Simulation summary

## rutile TiO<sub>2</sub> supercell (8 formula units) with 2 Sc and 1 Mo substituting for Ti atoms, minimum-energy arrangement among those tried, cell and ions relaxed to zero stress, Imm2, a ≤ b along the undistorted rutile axes, single-domain state, fixed cell, 0 K
r2SCAN+rVV10 with PBEsol's Born charges and ε∞ results
remark: this method missed its lab check; the cell is polar, so this may be a frozen ferroelectric's response; undoped rutile TiO2 comes out much too soft
smallest principal value of the zero-frequency dielectric tensor: 21.2
middle principal value of the diagonalised static permittivity tensor: 49.3
static dielectric constant ε<sub>s</sub> (largest principal component): 85.9

## interstitial hydrogen in amorphous gallium zinc oxide (Ga:Zn = 2:1), averaged over sites
HISS results
remark: a learned potential made the glass; not checked against measurements
minimum single-hop proton migration barrier to another O, q = +1: 0.83 eV
minimum barrier for a single hop converting M–H to hydroxyl, q = -1: 1.81 eV

## dissociation of aqueous [Co(C<sub>2</sub>O<sub>4</sub>)(H<sub>2</sub>O)<sub>4</sub>] into H⁺ and [Co(C<sub>2</sub>O<sub>4</sub>)(OH)(H<sub>2</sub>O)<sub>3</sub>]⁻, ligand, in any protonation state: oxalate
ωB97M-V/C-PCM//B3LYP-D4 with no outer waters and a literature proton hydration energy results
remark: the same calculation in ωB97M-V/SMD missed its lab check
acid dissociation constant (pKa) at 25 °C: 11.4

## a-HfO<sub>2</sub>/a-In<sub>3</sub>GaZn<sub>2</sub>O<sub>8</sub> interface with a nearby oxygen vacancy, 5.1 Å into the amorphous HfO2 from interface 1, total charge +2, reaction: H in the O vacancy + H on a nearby anion → the vacancy + H2
HSE06 + transition-state theory with a kT/h prefactor results
remark: one path at one site in one model; the reactants have a lower arrangement; not checked against measurements
common logarithm of the forward rate coefficient in s⁻¹, with zero-point correction, at 125 °C: 7.5
common logarithm of the forward rate coefficient in s⁻¹, with zero-point correction, at 400 °C: 9.9